According to PBEsol, LaNiAs2 (No. 129) has a formation energy of -0.93 eV per atom.
At the HSE06 level, a (110)-oriented surface of CuAl5 (No. 47) (6.7-Å-thick slab) shows an average DOS within approximately ±0.2 eV of the Fermi level of 0.401 states/eV per atom.
According to MACE-MPA-0 (machine-learned potential), a (10-10)-oriented surface of Mo2CrRuN4 (No. 164) (12.2-Å-thick slab) has a specific surface energy of 1.61 J/m^2.
According to r²SCAN+rVV10, K4MnBr6 (No. 167) has a computed largest gap near EF of 3.452 eV and a computed electronic gap between occupied and empty levels of 3.452 eV.
At the PBEsol level, Sc2Ag2HfZrS8 (C2/m) shows a hole effective mass (harmonic mean over directions) of 0.317 m_0 and a mixing energy relative to ScAgZrS4 and ScAgHfS4 in the Imma structure of 0.058 meV atom⁻¹.
According to PET-OMat-S+D3(BJ) (machine-learned potential), a germanium-for-molybdenum substitution in 3R-molybdenum disulphide (substituted fraction x = 1/16) has a substitution energy E_sub of 4.44 eV.
According to PBEsol+DMFT, a nickel-for-magnesium substitution in magnesia (No. 225) (substituted fraction x = 1/27) has a long-time d-shell moment in the paramagnet (maximum over sites) of 1.884 Bohr magnetons and an instantaneous d-shell moment (maximum over sites) of 1.913 Bohr magnetons.
At the r2SCAN level, Al substituting for Ga in Ti3Ga (Pm-3n) (1 in 8) shows an average DOS within approximately ±0.4 eV of the Fermi level of 1.263 states/eV per atom.
At the PET-MAD-S 1.6 (machine-learned potential) level, RaSr3S4 (No. 65) shows a bulk elastic modulus of 53 GPa.
According to HSE06, neutral lithium in an interstitial position in MgCd2Te3 (No. 156) (supercell size: 36 atoms, reference: pure elements) (remark: doubtful: it includes the strain energy of another functional's geometry) has a ΔEf of 0.59 eV.
According to r2SCAN, Sr2FeRuO6 (No. 225) has a bulk elastic modulus of 171 GPa.
According to HSE06, a (010)-oriented surface of Ti5Sb (No. 65) (6.5-Å-thick slab) has a computed energy band gap of 0.00 eV.
At the GFN1-xTB (tight binding) level, WSi7C8 (No. 6) shows an average DOS within approximately ±0.4 eV of the Fermi level of 0.129 states/eV per atom.
According to r2SCAN, a gallium-for-zinc substitution (site 2 of 3) in CsCdZn3As3 (No. 25) (substituted fraction x = 1/12) has a lattice parameter a of 4.226 Å, a b-axis lattice constant of 4.417 Å, a lattice parameter c of 10.62 Å, a ⟨dNN⟩ (dopant site, 4-fold coordination) of 2.569 Å and a change in average atomic volume of 0.753 %.
At the r2SCAN level, a neutral lithium vacancy in CsLiSeO4 (No. 216) (supercell size: 56 atoms, reference: pure elements) shows a ΔEf of 5.72 eV.
According to HSE12, a vanadium-for-tantalum substitution (next to 7 Mo and 7 Ta) in Ta3Mo2 (No. 166) (substituted fraction x = 1/21) has an average DOS within approximately ±0.4 eV of the Fermi level of 0.594 states/eV per atom.
According to PBEsol+DMFT, Ti substituting for Ge in GeBi4Te7 (P-3m1) (1 in 4) has a long-time d-shell moment in the paramagnet (maximum over sites) of 2.048 Bohr magnetons and an instantaneous d-shell moment (maximum over sites) of 2.331 Bohr magnetons.
According to HSE06, a neutral titanium-on-aluminum antisite defect (5-fold site) in Ti2CoCu3Al2 (No. 6) (32-site supercell) has an average DOS within approximately ±0.4 eV of the Fermi level of 0.454 states/eV per atom.
According to r2SCAN, a neutral tellurium-on-molybdenum antisite defect (site 3 of 4) in Mo2RuTe4 (No. 1) (28-site supercell) has a mean radial shift ⟨Δr⟩ of the defect's first neighbours (negative if inward) of 0.178 Å and a maximum host-atom displacement Δr_max of 0.503 Å.
At the HSE06 level, Ta substituting for Yb in YbHg2 (P6/mmm) (1 in 12) (remark: doubtful) shows an average DOS within approximately ±0.4 eV of the Fermi level of 0.392 states/eV per atom.
At the PBEsol+DMFT level, a phosphorus-for-sulfur substitution (next to 2 Hf and 1 V) in Hf2ZrVS8 (No. 10) (substituted fraction x = 1/16) shows a long-time d-shell moment in the paramagnet (maximum over sites) of 1.085 Bohr magnetons and an instantaneous d-shell moment (maximum over sites) of 1.936 Bohr magnetons.
According to PBEsol, YHfPt4Ga2 (No. 187) has a bulk elastic modulus of 167 GPa.
According to PBEsol, the (10-10) surface of Sr3RhIn3Sn2 (P-62m) (20.0 Å film) has a specific surface energy of 0.72 J/m^2.
According to MACE-MPA-0 (machine-learned potential), Rb2Bi2O5 (No. 1) (remark: doubtful: the cells may differ in a second way, such as a distortion that only some of them made, so their differences needn't come from the stated change) has a Hill shear modulus of 11.99 GPa, a Hill-averaged Young's modulus of 30.64 GPa and a highest zone-center phonon frequency of the computed cell of 552.2 cm-1.